Simulation summary

A Ga atom (bonded to 3 O at 1.78 to 1.89 Å and 1 N at 1.96 Å; bonded to the added N; 4.2 Å into the amorphous InGaZnO4 from the interface) at an O vacancy with added N (charge +4; spin moment 1 μB; 3.4 Å into the amorphous InGaZnO4 from the interface) in a stack of a-Al2O3-coated a-InGaZnO4 was studied in PBEsol ΔSCF on HSE06 geometries (remark: atoms' shifts narrowly missed their lab check; one small model of the interface; includes a wider rearrangement of the stack; an unsure alignment; atoms move off their sites; the defect has rebonded away from its first site), where its initial-state contribution to the Ga 2p core-level shift relative to the same atom without the defect equals 0.69 eV and its final-state term of ΔE_B(Ga 2p) relative to the same atom in the defect-free model equals -0.14 eV.
The complex formed by a Sc substitutional on Hf and a Sr substitutional on Hf in HZO in Pc (polar orthorhombic phase, Hf and Zr in alternate (001) planes, charge 0, spin 1/2, about C1 symmetry, nucleus: Zr with 7 O at 2.01 to 2.29 Å, 4.04 Å from the atom with the most spin) was studied in HSE06 (remark: a lower, rearranged state exists), where its f-orbital spin population in the atom's PAW sphere equals 0.001 electrons.
The complex formed by an Al substitutional on Si and a Be substitutional on Si in 4H-silicon carbide (4H polytype, Si(h) and Si(k) sites, q = 0, S = 1/2, symmetry ~Cs) was studied in DD-PBE0 on HSE06 geometries (remark: the ground state is unsure; may be spin-contaminated), where its sum of Al atomic spin populations equals -0.01 electrons, its sum of Be atomic spin populations equals 0.08 electrons, its sum of C atomic spin populations equals 0.88 electrons and its sum of Si atomic spin populations equals 0.05 electrons.
The etch reaction CaF2(s) + 2 pyridine(g) → CaF2(py)2(g) (py = pyridine) of bulk CaF2 in Fm-3m was studied in r2SCAN+rVV10, where its ΔE_overall per atom removed equals 2.57 eV.